Simulation summary

At the DFT-r2SCAN level, an O atom (bonded to 1 In and 2 Ga at 1.82 to 2.26 Å) in low-density a-InGaZnO4 model with ρ = 5.24 g·cm⁻³ (non-defective cell, melt-quench realization 6) (remark: such values missed their lab check; a learned potential made the glass) shows a ¹⁷O C_Q of 5.67 MHz and an electric field gradient asymmetry parameter of 0.55.